Computed values

- m-hafnia, N–Sn defect pair (N_i–Sn_Hf), most stable configuration of each charge state: HSE06 (remark: the supercell may bias an open shell's anisotropy; not checked against measurements) CTL (0/-1) referenced to the valence band edge, cell volume changed hydrostatically by -1.5% 2.552 eV, CTL (0/-1) referenced to the valence band edge, cell volume changed hydrostatically by +1.5% 2.520 eV, (0/-1) charge transition level above the VBM at -2% biaxial strain in the (001) plane 2.544 eV, (0/-1) charge transition level above the VBM at +2% biaxial strain in the (001) plane 2.524 eV, defect level E(0/-1) − Ev, uniaxially stressed along [100] to -1% strain 2.599 eV, defect level E(0/-1) − Ev, uniaxially stressed along [100] to +1% strain 2.452 eV
- SnF4(001), reaction Sn(CH3CN)2* + 4 F* → Sn vacancy + SnF4(CH3CN)2(g) at a top Sn atom (originally bonded to 6 F), 1.65 nm² supercell: r2SCAN+rVV10 (remark: not checked against measurements; a state may be metastable) desorption energy of the volatile etch product 4.84 eV
- SiH2I2 adsorbed on Si-terminated IrSi(011) (axes b < a < c) precovered with 5.1 F per nm², 1.57 nm² cell: r2SCAN+rVV10//rev-vdW-DF2 (remark: the same calculation in rev-vdW-DF2 missed its lab check on clean surfaces; it may split as it lands) chemisorption or physisorption energy (negative if bound) -0.99 eV
- zinc and silicon co-doped AlN, hexagonal BN-like polymorph with planarity enforced, 16.7% and 16.7% of cation sites respectively, +1% biaxial strain relative to the wurtzite phase's (0001) plane, one Al32Zn8Si8N48 SQS cell: HSE06 on r2SCAN+rVV10 geometries (remark: this method missed its lab check) calculated band-gap energy (counting any defect levels) 3.87 eV
- bare Pt(111), C atom (in CH3; bonded to 3 H, and to Pt of the surface; one of 2 alike) of reacted InMe3 (split into CH3In (on Pt) and 2 × CH3 (on Pt)), coverage 0.94 per nm²: r2SCAN+rVV10 (remark: other products may be lower) interatomic distance between bonded C and H atoms 1.09 angstrom, adsorbate–surface C–Pt bond length 2.05 angstrom, z − z(top heavy atom of the adsorbate-free surface) 2.3 angstrom
- second intermediate of Si-O bond breaking in the aqueous etching of SiO2 by HF (modeled with the Si(OH)F2-OSiH3 cluster), 6 further explicit waters, etchant at 1 mol/L, associative path; at this point: adduct: ωB97M-V/SMD//B3LYP-D4 Wiberg bond order between the central Si and the leaving O 0.42, intrinsic atomic orbital partial charge on the central silicon atom 2.02 e, charge of the departing O atom in the intrinsic atomic orbital basis -0.87 e
- amorphous Si2N2O with 1.7 NH2, 3.4 OH and 3.4 NH per nm², reaction NH2* + H2O → OH* + NH3 (surface group's replacement), 1.18 nm² cell: transition-state theory on rev-vdW-DF2//r2SCAN+rVV10 (remark: not checked against measurements; its edge-sharing tetrahedra may be unusually reactive; one patch of a glass that a learned potential made) log10(r/s⁻¹) per free site from the gas at 1 Torr and 100 °C -2.8, log10(r/s⁻¹) per free site from the gas at 1 Torr and 200 °C -1.9, log10(r/s⁻¹) per free site from the gas at 1 Torr and 300 °C -1.3, log10(r/s⁻¹) per free site from the gas at 1 Torr and 400 °C -0.9, log10 of the first-order rate constant in s⁻¹ for barrier crossing from the adsorbed state at 100 °C -1.6, log10 of the first-order rate constant in s⁻¹ for barrier crossing from the adsorbed state at 200 °C 1.4
- the reaction Al(CH3CH(CH2)CH3)2(Me-amd)* → Al(CH3CH(CH2)CH3)2* + Me-amd* on Al-terminated NiAl(100), Me-amd: N,N'-dimethylacetamidinate: harmonic transition-state theory on r2SCAN+rVV10//rev-vdW-DF2 (remark: the same calculation in rev-vdW-DF2 missed its lab check on barriers) log10 k_fwd (s⁻¹) at 200 °C 6.7, log10 k_fwd (s⁻¹) at 300 °C 8.0, log10 k_fwd (s⁻¹) at 400 °C 8.9, log10 of the backward rate constant in site⁻¹ s⁻¹ at 300 °C and unit coverages 5.4, log10 of the reaction probability per gas-surface collision at 300 °C 0.0
- a-GaZnO (Ga:Zn = 1:2), Zn atom (bonded to 4 O; 3.10 Å from the defect) at an O vacancy holding two H (charge 0; as two H on metals; the missing O was bonded to 1 Ga and 3 Zn; nearest metals Ga at 1.8 Å, Zn at 2.1 Å, Zn at 2.2 Å, Zn at 3.1 Å and Zn at 3.2 Å): LAK on r2SCAN geometries (remark: such values missed their lab check; a learned potential made the glass; includes a lasting rearrangement of the glass) ⁶⁷Zn NQCC (C_Q) -33.0 MHz
- a-GaZnO (Ga:Zn = 2:1), Ga atom (bonded to 4 O at 1.80 to 1.89 Å), no defects, quench #5: r2SCAN with semicore states (remark: such values missed their lab check; a learned potential made the glass; the sign means little, as η is near 1) ⁷¹Ga QCC (C_Q) -17.7 MHz
- HI* on Ir(111) with C5H5 preadsorbed at 1.9 nm⁻², supercell area of 1.61 nm²: RPBE//rev-vdW-DF2 (remark: the same calculation in rev-vdW-DF2 missed its lab check on clean surfaces; the layer rearranges into a lower form than its reference; an adsorbed state may be short-lived; the clean surface was searched harder than the layer; the clean surface's cell may differ in width; it binds differently on the clean surface) shift in adsorption energy vs. the clean surface (positive if weaker) 0.16 eV
- amorphous In-Ga oxide (In:Ga = 1:5), O atom (neighbours Ga at 1.88 Å (which has 5 O), Ga at 1.88 Å (4 O), Ga at 2.06 Å (5 O)), defect-free, quenched sample 5, 1 eV broadening, energy scale calibrated to ZnO's measured peak: LAK with a full core hole on r2SCAN geometries (remark: not checked against measurements; a learned potential made the glass) absolute height of the 1st of 3 peaks in the oxygen K-edge absorption spectrum 1.29 Mb, X-ray absorption cross-section σ at the 2nd of 3 O K-edge peaks 0.87 Mb, σ_abs at the 3rd of 3 O K-edge peaks 0.49 Mb
- C replacing O in the TiN(001) / a-HfO2 / TiN(001) stack, in a-HfO2, 8.3 Å from the outermost atomic plane of the electrode at interface 1, coordinated by 3 Hf, 8.6×10¹³ cm⁻²: LAK (remark: one site in one model) charge state of the defect when the electrode sets the Fermi level -2 e, Bader electron transfer from the defect to the electrode -0.94, Bader charge of the C atom -2.04 e
- reaction of AlH(CH3)2 with CH3CH2OH to form AlH(CH3CH2O)(CH3) and CH4 in the gas phase: transition-state theory with Eckart tunneling on r2SCAN-D4//ωB97X-D3(BJ) (remark: the same calculation in ωB97M-V missed its lab check on rates; overstated, as the saddle lies below the reactants) log10 of the bimolecular rate constant in cm³/(molecule·s) at 100 °C (high-pressure limit) -9.8, log10 of the bimolecular rate constant in cm³/(molecule·s) at 200 °C (high-pressure limit) -10.8, log10 of the bimolecular rate constant in cm³/(molecule·s) at 300 °C (high-pressure limit) -11.5, log10 of the bimolecular rate constant in cm³/(molecule·s) at 400 °C (high-pressure limit) -11.9
- reaction NiCpN* → NiN* + (Cp)* on Al-terminated Ni2Al3(10-11): harmonic transition-state theory on r2SCAN+rVV10//rev-vdW-DF2 (remark: the same calculation in rev-vdW-DF2 missed its lab check on barriers; the surface itself rearranges; only an estimate, as no saddle converged; further bonds break past the saddle) log10 k_fwd (s⁻¹) at 200 °C 2.4, log10 k_fwd (s⁻¹) at 300 °C 4.2, log10 k_fwd (s⁻¹) at 400 °C 5.5, log10 of the backward rate constant in site⁻¹ s⁻¹ at 300 °C and unit coverages 12.2
- amorphous indium gallium zinc oxide with an atomic ratio of In:Ga:Zn = 4:1:1, O atom (bonded to 2 In and 1 Ga; 3.90 Å from the defect) at interstitial H (charge -1; as a hydroxyl; nearest metals In at 2.6 Å, In at 2.7 Å, In at 2.8 Å, Zn at 3.2 Å and In at 3.2 Å): r²SCAN (remark: such values missed their lab check; a learned potential made the glass; it may ionize in a larger cell; metals trap two of the electrons, and in HSE06 such forms are almost never as stable as charge +1) ¹⁷O NMR quadrupolar coupling parameter C_Q 5.45 MHz, asymmetry parameter of the nuclear quadrupole interaction 0.39
- intermediate of the gas-phase ligand exchange Sc(Me-amd)Cp2 + AlCl3 → ScCp2Cl + Al(Me-amd)Cl2, singlet, with both the old and the new bonds; Me-amd: N,N'-dimethylacetamidinate: PBE0-D3(BJ)//ωB97X-D3(BJ) (remark: not checked against measurements) enthalpy change from the free reactants at 298 K -179.2 kJ/mol
- 2H-molybdenum disulphide, Ta–O defect pair (Ta_Mo–O_S), 2H polytype, at the measured lattice, charge -1, atom: O with 1 Ta at 2.06 Å and 2 Mo at 2.08 Å, part of the defect: r²SCAN ground-state Bader charge of O -1.09 e
- hydroxyl-terminated beta-Ga2O3 (010) surface carrying 5.8 OH/nm² at terminal sites and 5.8 OH/nm² at bridging sites, O atom (in C4H10GaO3; bonded to H and O; donating an H bond to O) of the adsorbed product of the step O-GaEt2* + O3 → O-GaEt(CH2CH2-OOOH)* (earlier: GaEt3 binds at O-H and loses Et as C2H6), surface concentration Γ = 0.73 nm⁻²: HSE06 ΔSCF on r2SCAN+rVV10 geometries (remark: its lab check passed, but had no case like this; the product may have lower forms; less sure, as electrons probably drifted into a level that the hole pulls down) binding energy Eb of the oxygen 1s level with respect to the vacuum level of the surface without adsorbates (calibrated to one measured line) 538.55 eV, O 1s core-level shift with respect to the substrate line 2.79 eV
- aqueous-phase B–O bond breaking in the B(OH)F-OSi(OH)3 borosilicate-glass cluster model by anionic OH⁻ with N(CH3)4⁺, associative mechanism, 3 additional explicit waters, preformed etchant complex at 1 mol/L: ωB97M-V/C-PCM//B3LYP-D4 (remark: this method missed its lab check) reactant-complex free energy at 25 °C, referenced to the free reactants -42.6 kJ/mol, free energy of TS1 (B–O formation with H transfer) relative to the isolated reactants at 25 °C -15.3 kJ/mol, relative Gibbs energy of the intermediate adduct (25 °C, separated reactants taken as zero) -86.2 kJ/mol, free energy of the second transition state (B–O bond breaking) relative to the isolated reactants at 25 °C -23.5 kJ/mol, Gibbs energy ΔG of the post-reactive complex relative to the reactants at infinite separation (25 °C) -41.6 kJ/mol
- bare Ru(0001) slab, C atom (bonded to 3 H and Hf, and to 2 Ru of the surface) of intact adsorbed HfCp2Me2, surface concentration Γ = 0.99 nm⁻²: r2SCAN ΔSCF on r2SCAN+rVV10 geometries (remark: its lab check passed, but had no case like this; partly dissociated, with a bond stretched by over 18%) C 1s BE (vs. EF, one-point calibration to experiment) 284.71 eV
- transition state of the gas-phase ligand exchange MoCp2Cl2 + AlCl3 → MoCpCl3 + AlCpCl2, reaction path with spin multiplicity 3, step 1 of 2: ωB97X-D3(BJ) d(Mo–C) for the bond broken by the reaction 2.30 angstrom, bond order (Mayer) of the Mo–C bond broken on going from reactants to products 1.09, d(Al–Cl) for the bond broken by the reaction 2.12 angstrom, bond order (Mayer) of the Al–Cl bond broken on going from reactants to products 1.09, distance between the Mo and Cl atoms that become bonded in the reaction 3.56 angstrom, Mo-Cl MBO (bond formed on reaction) 0.09
- bare GaAs (110) substrate, C atom (bonded to 3 H and N; one of 6 alike) of intact adsorbed SiH(NMe2)3, surface concentration Γ = 0.74 nm⁻²: r2SCAN on r2SCAN+rVV10 geometries ground-state Bader charge of C 0.37 e, final-state Bader charge of C, including the core-hole charge -0.75 e, screening electrons gained by the adsorbate with the core hole (Bader count, which overstates charge transfer) 0.12, peak-to-peak variation of the initial-state carbon 1s shift among like atoms 0.39 eV
- a-InGaO (In:Ga = 2:1), O atom (bonded to 1 In and 2 Ga; 1.75 Å from the defect) at an O vacancy holding one H (charge +1; as H on metal; the missing O was bonded to 1 In and 2 Ga; nearest metals In at 1.6 Å, Ga at 1.9 Å, Ga at 3.2 Å, In at 3.2 Å and Ga at 3.3 Å): r²SCAN (remark: not checked against measurements; a learned potential made the glass; includes a lasting rearrangement of the glass; without the cell's charged background, about 0.2 eV higher per unit of positive charge; with the core hole its sign may differ) initial-state ΔBE(O 1s) vs. the O mean in the defect-free film -0.27 eV, O 1s binding energy shift without final-state effects, relative to the same atom in the absence of the defect 0.38 eV